Computed values

Q: What does LAK on r²SCAN geometries give for an O atom (bonded to 2 In, 1 Ga and 1 Zn; 3.93 Å from the defect) at an O vacancy (charge 0; the missing O was bonded to 1 In and 2 Ga; nearest metals Ga at 1.6 Å, Ga at 1.8 Å, In at 2.3 Å, Zn at 2.9 Å and Zn at 3.0 Å) in glassy InGaZnO4 (remark: such values missed their lab check; a learned potential made the glass)?
A: The ¹⁷O quadrupolar coupling constant C_Q is 4.33 MHz.

Q: What does r2SCAN give for an O atom (bonded to 2 In and 2 Zn at 1.94 to 2.18 Å) in In-Zn-O in the amorphous phase (In:Zn at. ratio 1:3) (pristine structure from quench run 2) (remark: such values missed their lab check; a learned potential made the glass)?
A: The ¹⁷O quadrupolar coupling constant C_Q is 2.31 MHz and the asymmetry parameter of the nuclear quadrupole interaction is 0.16.

Task: estimate the LAK on r²SCAN geometries result for an O atom (bonded to 3 Ga at 1.86 to 1.89 Å) (the highest in coupling of 3 such) in glassy Ga2O3 (pristine structure from quench run 1) (remark: such values missed their lab check; a learned potential made the glass).
Answer: ¹⁷O quadrupolar coupling constant C_Q 6.49 MHz

Q: What does HSE06 on r²SCAN geometries give for an O atom (bonded to 2 In and 1 Ga; 3.88 Å from the defect) at interstitial H (charge -1; as a hydroxyl; nearest metals In at 2.6 Å, In at 2.7 Å, In at 2.8 Å, In at 2.9 Å and In at 3.1 Å) in In-Ga-O in the amorphous phase (In:Ga at. ratio 3:1) (remark: such values missed their lab check; a learned potential made the glass; it may ionize in a larger cell; metals trap two of the electrons, and in HSE06 such forms are almost never as stable as charge +1)?
A: The ¹⁷O quadrupolar coupling constant C_Q is 5.78 MHz.

Q: What does r2SCAN give for an O atom (bonded to 2 In, 1 Ga and 1 Zn; 3.82 Å from the defect) at an O vacancy holding one H (charge -1; as H on metal; the missing O was bonded to 3 In; nearest metals In at 2.1 Å, In at 2.1 Å, In at 2.2 Å, Ga at 3.3 Å and In at 3.3 Å) in amorphous In-Ga-Zn-O (In:Ga:Zn = 2:1:2) (remark: such values missed their lab check; a learned potential made the glass; metals trap two of the electrons, and in HSE06 such forms are almost never as stable as charge +1)?
A: The ¹⁷O quadrupolar coupling constant C_Q is -2.56 MHz and the asymmetry parameter of the nuclear quadrupole interaction is 0.89.

Q: What does LAK on r²SCAN geometries give for an O atom (bonded to 1 In, 1 Ga and 1 Zn; 1.50 Å from the defect) at an O vacancy holding two H (charge +2; as one H on metal and a hydroxyl; the missing O was bonded to 2 In and 2 Ga; nearest metals Ga at 1.8 Å, Ga at 2.2 Å, In at 2.4 Å, In at 2.5 Å and Zn at 3.5 Å) in amorphous In-Ga-Zn oxide (In:Ga:Zn = 4:2:3) (remark: such values missed their lab check; a learned potential made the glass)?
A: The ¹⁷O quadrupolar coupling constant C_Q is 3.66 MHz.

Q: What does r²SCAN with semicore states give for an O atom (bonded to 1 In, 1 Ga and 1 Zn at 1.83 to 2.05 Å) in amorphous In-Ga-Zn-O (In:Ga:Zn = 1:2:1) (pristine structure from quench run 2) (remark: such values missed their lab check; a learned potential made the glass)?
A: The ¹⁷O quadrupolar coupling constant C_Q is 4.28 MHz.

Task: estimate the HSE06 on r²SCAN geometries result for an O atom (bonded to 3 In and 1 Ga at 1.92 to 2.45 Å) in amorphous In-Ga-Zn-O (In:Ga:Zn = 2:1:1) (pristine structure from quench run 3) (remark: such values missed their lab check; a learned potential made the glass).
Answer: ¹⁷O quadrupolar coupling constant C_Q 1.90 MHz